DFT results

r2SCAN meta-GGA gives Cl at the Σ3 (111)[1-10] symmetric tilt grain boundary in fcc Cu (substituting for Cu on the boundary plane, one solute atom per 0.66 nm²) (remark: this method missed its lab check) a segregation energy from a substitutional site in bulk Cu (negative if bound) of 0.02 eV.